First-principles data

| crystal | space group | system | functional | remark | result |
|---|---|---|---|---|---|
| amorphous In-Zn oxide (In:Zn = 2:1) | - | O atom (bonded to 3 In; 3.25 Å from the defect) at an O vacancy (charge +2; the missing O was bonded to 1 In and 3 Zn; nearest metals Zn at 1.8 Å, Zn at 2.0 Å, In at 2.7 Å, Zn at 2.7 Å and In at 3.3 Å) | DFT (r2SCAN) | such values missed their lab check; a learned potential made the glass | quadrupole coupling C_Q of ¹⁷O -3.63 MHz; field-gradient asymmetry η 0.26 |
| pristine iridium (111) substrate | - | surface Ir atom (bonded to 9 Ir, and to In of the adsorbate; level with the adsorbate-free surface's top heavy atom) beside intact adsorbed InCl3, coverage = 0.98/nm2 | PBEsol ΔSCF on r²SCAN+rVV10 geometries | its lab check passed, but had no case like this; at best metastable, as a reacted form is lower | core-level Ir 4f7/2 binding energy (from the Fermi level, calibrated to one measured line) 60.45 eV; core-level Ir 4f7/2 binding-energy shift (relative to the substrate's own line) -0.36 eV |
| the reaction MoH2Cp2* + H* → MoHCp2* + H2* on Mo(110) precovered with 4.6 H per nm² | - | 1.75 nm² cell | r²SCAN+rVV10//rev-vdW-DF2 | the same calculation in rev-vdW-DF2 missed its lab check on clean surfaces' barriers; the clean surface was searched harder than the layer; only an estimate, as no saddle converged; the clean surface's cell may differ in width; the clean surface's value is doubtful | energy of the transition state less that on the clean surface, both relative to the gas -0.53 eV |
| the reaction TaI* → Ta* + I* on Si-terminated TaSi2(10-12) precovered with 15.7 Si per nm² | - | 1.53 nm² cell | harmonic transition-state theory on rev-vdW-DF2 | this method missed its lab check on clean surfaces' barriers; the surface itself rearranges; the layer rearranges into a lower form than its reference; an adsorbed state may be short-lived; counts from the reactant's rearranged layer; the top may be too high, as its layer is in a higher form than the reactant's; the layer is metastable | log10 of the backward rate constant in s⁻¹ (300 °C, per site at unit coverages) 9.6 |
| the transition state for diffusion of Cl into the Ru(0001) surface | - | 1.7 Cl atoms/nm², between its most stable site on the surface and that 2.15 to 4.3 Å deep | rev-vdW-DF2 | rough, as the saddle is mainly a motion of other atoms; the saddle leads to a state with a displaced host atom | vibrational frequency of Cl in the fixed host (lower of two modes across the path) 377 cm⁻¹; vibrational frequency of Cl in the fixed host (higher of two modes across the path) 382 cm⁻¹ |
| reaction ZrBr4(g) + 13/3 [Al(CH3)2Cl]2(g) → ZrAl3(s) + 13/3 Al(CH3)Cl2(g) + 4/3 AlBr3(g) + 13 CH3(g) | - | - | optB88-vdW//rev-vdW-DF2 | this method missed its lab check, putting depositions too far uphill | electronic reaction energy 29.52 eV; reaction free energy with each gas at 1 bar (200 °C) 18.75 eV; reaction free energy with each gas at 1 bar (300 °C) 16.81 eV; reaction free energy with each gas at 1 bar (400 °C) 14.89 eV |
| amorphous In2O3 | - | In atom (bonded to 5 O at 2.07 to 2.24 Å), defect-free, quenched sample 5 | DFT (r2SCAN) | such values missed their lab check, which had only other elements; a learned potential made the glass | quadrupole coupling C_Q of ¹¹⁵In -222 MHz; field-gradient asymmetry η 0.43 |
| gaseous GaCl2(OH) | - | name: dichloro(hydroxo)gallium | G0W0@ωB97X-D3(BJ)//ωB97X-D3(BJ) | not checked against measurements | binding energy of occupied level 2 (counted from the highest, with levels of like energy grouped) 12.3 eV; binding energy of occupied level 3 (counted from the highest, with levels of like energy grouped) 12.3 eV; binding energy of occupied level 4 (counted from the highest, with levels of like energy grouped) 13.1 eV; binding energy of occupied level 5 (counted from the highest, with levels of like energy grouped) 13.1 eV; binding energy of occupied level 6 (counted from the highest, with levels of like energy grouped) 13.8 eV; binding energy of occupied level 7 (counted from the highest, with levels of like energy grouped) 15.5 eV |
| (0001) surface of rhenium carrying 1.0 Br per nm² on the terrace | - | etch step *Re + *Br → ReBr(g) (the Re is an adatom, and takes Br from the terrace), cell area 1.05 nm² | RPBE//r²SCAN+rVV10 | not checked against measurements | reverse barrier (from the adsorbed products) 0.25 eV |
| the gas-phase ligand exchange RhCl3 + BBr3 → RhBrCl2 + BBr2Cl | - | - | r²SCAN-D4//ωB97X-D3(BJ) | not checked against measurements; a ground state's spin is unsure | reaction enthalpy at 298 K -35.0 kJ/mol |
| 4H-carborundum | #186 | beryllium-phosphorus pair (Be_Si–P_Si), 4H polytype, charge -1, on the Si site with 4 C at 1.88 to 1.89 Å and the Si site with 4 C at 1.89 to 1.90 Å, atom: C with 1 P at 1.76 Å, 2 Si at 1.87 Å and 1 Be at 1.97 Å, 1.8 Å from the defect | PBEsol ΔSCF on r²SCAN geometries | such values missed their lab check | core-level C 1s binding-energy shift (relative to the same site in the perfect crystal) -0.49 eV; core-level C 1s binding-energy shift (relative to the mean over C's sites in the perfect crystal) -0.51 eV |
| non-crystalline Ga-Zn oxide of metal composition Ga:Zn = 2:1 | - | Ga atom (bonded to 4 O; 3.34 Å from the defect) at an O vacancy with one H 2.2 Å away (charge -1; as H on metal; the missing O was bonded to 2 Ga and 1 Zn; the metals nearest to the vacant site are Ga at 1.2 Å, Zn at 1.9 Å, Ga at 2.4 Å, Ga at 2.7 Å and Zn at 3.1 Å) | DFT (r2SCAN) | such values missed their lab check; a learned potential made the glass; metals trap two of the electrons | quadrupole coupling C_Q of ⁷¹Ga 22.5 MHz; field-gradient asymmetry η 0.40 |
| non-crystalline In-Zn oxide of metal composition In:Zn = 1:5 | - | O atom (bonded to 4 Zn; 3.37 Å from the defect) at an O vacancy (charge 0; the missing O was bonded to 1 In and 3 Zn; nearest metals Zn at 1.7 Å, Zn at 1.9 Å, Zn at 2.0 Å, In at 2.6 Å and Zn at 3.1 Å) | DFT (r2SCAN) | such values missed their lab check; a learned potential made the glass; it may ionize in a larger cell | quadrupole coupling C_Q of ¹⁷O -2.70 MHz; field-gradient asymmetry η 0.88 |
| gas-phase dissociative electron attachment e⁻ + MgCp(tBu) → Mg(tBu)⁻ + Cp | - | - | r²SCAN-D4//ωB97X-D3(BJ) | not checked against measurements | thermochemical threshold energy at 0 K 2.50 eV |
| adatom-bearing Ni(111) | - | reaction Ni* + 2 HCl(g) + 2 NH3(g) → NiCl2(NH3)2(g) + H2(g) at the added Ni atom (originally bonded to 3 Ni), cell area 1.30 nm² | r²SCAN+rVV10 | not checked against measurements; another spin state is close in energy | overall reaction energy per atom removed -2.70 eV |
| β-Si3N4 | P63/m | C on Si's site next to Ti on Si's site, net spin 1 μB at charge -1 and 0 μB at charge -2, in a metastable form at charge -2 | hybrid DFT (HSE06) | it has rearranged away from the named sites; a lower electronic state was found; such values missed their lab check | relaxation energy (charge -1, from the geometry of charge -2) 1.87 eV; relaxation energy (charge -2, from the geometry of charge -1) 1.55 eV |
| corundum (aluminium oxide) | - | chlorine-fluorine pair (Cl_O–F_O), charge state -2 | DFT (r2SCAN) | such values missed their lab check, which had only other elements | initial-state Al 2p binding-energy shift from the perfect crystal (one atom 3.2 Å from the defect's centre, the lower in value of 2 sorts there) -0.56 eV; initial-state Al 2p binding-energy shift from the perfect crystal (one atom 3.2 Å from the defect's centre, the higher in value of 2 sorts there) -0.23 eV |
| first transition state in the aqueous cleavage of the Si-O bond of Si(CF3)(OH)2-OSiH3 (a cluster model of a low-k film or a silane's monolayer) by H3PO4 | - | 3 further explicit waters, etchant at 1 mol/L, associative path; at this point: Si-O forms | B3LYP-D4/C-PCM | - | Si-O distance (bond to the leaving group) 1.628 Å; magnitude of the imaginary frequency 112 cm-1; Si-O distance (forming bond) 2.316 Å; angle between the forming bond and the bond to the leaving group 82 degrees |
| pristine aluminum (111) substrate | - | surface Al atom (bonded to 6 Al, and to N of the adsorbate; 0.6 Å above the adsorbate-free surface's top heavy atom; one of 2 alike) beside intact adsorbed Hf(NEtMe)4, coverage = 0.69/nm2 | r²SCAN+rVV10 | - | shortest bond length Al-Al 2.85 Å; longest bond length Al-Al 2.92 Å; bond length Al-N (to the adsorbate) 1.98 Å |
| Q³ α-cristobalite SiO2(101) surface (4.9 SiOH nm⁻²) | - | band of the symmetric N-H stretch of NH2 bonded to Hf (one mode per cell) at the reacting site after the step O-HfI3* + NH3 → O-HfI2(NH2)* + HI (earlier: HfI4 binds at O-H and loses I as HI), simulation cell of 1.6 nm² | r²SCAN+rVV10 | the product may have lower forms | mean length of the stretching bonds 1.015 Å; Cartesian force constant between the bond's two atoms (along the bond) 41.1 eV/Å² |
| Si2Cl6 adsorbate on a C54-type TiSi2(111) slab with Si termination and 3.7 preadsorbed CH3CH(CH3)O per nm² | - | A = 1.36 nm² | rev-vdW-DF2 | the surface itself rearranges | longest Cl-Si bond length within the adsorbate 2.05 Å; Si-Si bond length within the adsorbate 2.34 Å |
| non-crystalline Ga-Zn oxide of metal composition Ga:Zn = 1:5 | - | Zn atom (bonded to 4 O; 1.55 Å from the defect) at an O vacancy (charge +2; the missing O was bonded to 4 Zn; nearest metals Zn at 1.6 Å, Zn at 1.9 Å, Zn at 2.2 Å, Zn at 2.5 Å and Zn at 3.1 Å) | HSE06 on r²SCAN geometries | such values missed their lab check; a learned potential made the glass; includes a lasting rearrangement of the glass | quadrupole coupling C_Q of ⁶⁷Zn 37.4 MHz |
| amorphous indium gallium zinc oxide with an atomic ratio of In:Ga:Zn = 2:3:1 | - | O atom (bonded to 1 Ga and 1 Zn; to 2 Ga and 1 Zn without the defect; 1.50 Å from the defect) at interstitial H (charge -1; as a hydroxyl; nearest metals In at 2.3 Å, Ga at 2.5 Å, Ga at 2.6 Å, Ga at 2.7 Å and Zn at 3.0 Å) | DFT (r2SCAN) | such values missed their lab check; a learned potential made the glass; metals trap two of the electrons, and in HSE06 such forms are almost never as stable as charge +1; includes a lasting rearrangement of the glass; the sign means little, as η is near 1 | quadrupole coupling C_Q of ¹⁷O 3.15 MHz; field-gradient asymmetry η 0.97 |
| zinc-blende InP | F-43m | interstitial In, net spin 1 μB at charge +2 and 0 μB at charge +1 | DD-r²SCAN | such values missed their lab check | relaxation energy (charge +2, from the geometry of charge +1) 0.20 eV; Huang Rhys factor (charge +2, from the geometry of charge +1) 8.2; effective phonon energy (charge +2, along the +2/+1 configuration coordinate) 23 meV; relaxation energy (charge +1, from the geometry of charge +2) 0.17 eV; Huang Rhys factor (charge +1, from the geometry of charge +2) 7.2; effective phonon energy (charge +1, along the +2/+1 configuration coordinate) 22 meV |
| NbAl3 | I4/mmm | Bi on Nb's site | DFT (r2SCAN) | - | Bader charge of Bi -0.71 e; magnetic moment of Bi 0 μB; relaxation volume 18.4 Å³; shortest Bi-Al distance 2.82 Å |
| hexagonal La2O3 | P-3m1 | Zn on La's site, charge +1, spin 1, about Cs symmetry, nucleus: La with 7 O at 2.30 to 2.70 Å, 2.7 Å from the atom with the most spin, mean of 2 alike | DD-PBE0 on HSE06 geometries | a lower, rearranged state exists | net spin on the atom (in its Voronoi cell) 0.011 electrons |
| Ni2Al3 | P-3m1 | Ca on Ni's site, rich limits set by the pure elements or spontaneous vacancies, ignoring other compounds | DFT (r2SCAN) | not checked against measurements | solution energy (Ni-rich, Ca from bulk Ca) 4.82 eV; solution energy (Al-rich, Ca from bulk Ca) 3.22 eV |
| reactant adduct in the vapor-phase ligand-exchange step TaH3Br2 + AlH3 → TaH4Br + AlH2Br | - | spin singlet | PBE0-D3(BJ)//ωB97X-D3(BJ) | not checked against measurements | enthalpy at 298 K relative to the separated reactants -167.7 kJ/mol |
| the aqueous cleavage of the Zn-S bond of Zn(OH)(H2O)2-SH (a cluster model of ZnS) by HBr | - | 3 further explicit waters, etchant at 1 mol/L, its parts already together, direct path with no adduct | PBE0-D3(BJ)/SMD//B3LYP-D4 | this method missed its lab check; the change with temperature is unreliable; the metal has fewer neighbors than in many solids, so may react far more easily than its film; the metal may hold too few waters; ωB97M-V's barriers on metals are below measured ones | log10 of the Eyring rate per bond in s⁻¹ (80 °C, 1 mol/L of preassociated etchant) 2.7 |
| pristine (111) facet of Ag | - | ordered monolayer of the carboxylic acid C11H5F17O2 (R-COOH → RCOO* + ½ H2, R = 1H,1H,2H,2H-perfluorodecyl) | BEEF-vdW on rev-vdW-DF2 geometries | this kind of calculation missed its lab check | packing density with the lowest energy per molecule (out of 2.32, 2.78 and 3.47) 3.47 molecules/nm² |
| the aqueous cleavage of the Si-N bond of SiF3-NHCH3 (a cluster model of SiCN) by OH⁻ | - | 3 further explicit waters, etchant at 1 mol/L, associative path | PBE0-D3(BJ)/SMD//B3LYP-D4 | this method missed its lab check; the change with temperature is unreliable; ωB97M-V's Si-N barriers are far below those from measured etch rates | log10 of the Eyring rate per bond in s⁻¹ (80 °C, 1 mol/L of etchant) 5.3 |
| La on Si's site near the interface of SiO2 on the polar faces of 4H-SiC | - | 0.9 Å into the 4H-SiC from interface 2, the C face, (000-1), of 4H-SiC against SiO2, at a site bonded to 4 C | hybrid DFT (HSE06) | one site in one model | net spin moment (charge state -1) 0.00 μB; length of the La atom's shortest bond, to C (charge state -1) 2.364 Å; intrinsic atomic orbital (IAO) charge of the La atom (charge state -1) 0.70 e |